Simulation summary

1. Nb (niobium), titanium–vacancy pair moving on the niobium sublattice, path: the lowest for long-range travel: PBEsol (remark: this method makes the host too soft in shear; a rival form or path lies close; an unconfirmed saddle; this method missed its lab check) slope of the migration barrier with tensile biaxial strain in the (110) plane (minimum over orientations) -70 meV/%, slope of the migration barrier with tensile biaxial strain in the (110) plane (maximum over orientations) 65 meV/%, slope of the migration barrier with tensile strain under uniaxial stress along [100] (minimum over orientations) -6 meV/%, slope of the migration barrier with tensile strain under uniaxial stress along [100] (maximum over orientations) 6 meV/%